DFT results

| compound | symmetry | case | theory | remark | result |
|---|---|---|---|---|---|
| ScLaRb2S4 | No. 10 | - | optB88-vdW | - | atomic volume 27.4 Å³/atom |
| ZrHf2Mg3O9 | No. 65 | - | PBEsol | without LO-TO splitting | highest-frequency Γ mode without LO–TO splitting 884 cm-1 |
| Ni2RuGe3 | No. 123 | - | SevenNet-0 (machine-learned potential) | - | atomic volume 13.6 Å³/atom |
| Co2Rh3Ca2B4 | No. 69 | - | BEEF-vdW | - | atomic volume 13.0 Å³/atom |
| ordered AlZr0.5Ti0.5 | No. 99 | - | PET-OMAD-S (machine-learned potential) | - | B_0 98 GPa |
| GaAuSe2 | No. 84 | +2% equibiaxial strain in (110) | HSE06 | - | calculated lowest direct bandgap 3.753 eV |
| ordered In0.5Ga0.5S | No. 11 | +2.4% equibiaxial strain in (010) | r2SCAN | - | lowest optical-branch frequency at the BZ center (negative for an imaginary mode) 35.90 cm-1 |
| ZnGe3O4 | No. 25 | - | rVV10 | - | atomic volume 15.6 Å³/atom |
| Ag2AsPN4 | No. 82 | - | r2SCAN | - | atomic volume 11.9 Å³/atom |
| Ba4PN | No. 10 | - | PBEsol | - | B_0 16 GPa |
| VTl3Se3S | No. 160 | - | vdW-DF2 | - | directionally averaged hole effective mass (harmonic mean) 1.046 m₀; highest phonon frequency at q = 0 for the cell used in the calculation 427.7 cm-1; E_mix (ref. Tl3VS4 and Tl3VSe4, both I-43m) -1.934 meV atom⁻¹ |
| SrLi2S2 | No. 164 | - | evGW0@PBEsol | - | calculated energy band gap 5.01 eV |